DFT results

Formula	Symmetry	Case	Functional	Remark	Result
cubic Rh	Fm3̄m, #225	decohesion at a (111) layer of yttrium atoms substituting for rhodium, yttrium sheet concentration 4.0/nm², equivalent to 1 in every 4 primitive planar cells, neutral supercell, split at an interlayer distance of 2.19 Å	RPBE on rescaled r2SCAN geometries	the same calculation in r2SCAN missed its lab check; may be of another magnetic state	change in relaxed cleavage energy per yttrium atom (energy of segregation from the crystal to the cleaved surface, negative means embrittlement) -1.15 eV; relaxed (W_sep − W_sep,pure)/W_sep,pure -19.6 %
hexagonal GaN	P6₃mc, #186	decohesion at a (101̄0) layer of yttrium atoms substituting for gallium, WZ phase, Y coverage of the plane 1.51 nm⁻² = 1 per 4 primitive surface cells, cell charge q = 0, interlayer distance at the cut 1.84 Å, both surfaces Ga–N terminated	HSE06 on r2SCAN geometries	not checked against measurements	change in relaxed cleavage energy per yttrium atom (energy of segregation from the crystal to the cleaved surface, negative means embrittlement) -1.35 eV; relaxed (W_sep − W_sep,pure)/W_sep,pure -9.1 %; relaxed cleavage energy (sum over both faces) 3.26 J/m^2